First-principles data

We ran r²SCAN shifted to the HSE06 gap on HfO₆SrW (P3̄1c, no. 163) and found that its photon energy hν at the 1 per micron onset of direct absorption is 5.17 eV, its computed E_onset − Eg is 0.14 eV, its photon energy hν at the 10 per micron onset of direct absorption is 5.31 eV, its α_direct at λ = 589 nm is 0.00 per μm and its ideal solar cell efficiency for a 0.5 μm thick absorber with direct absorption only is 0.0 %.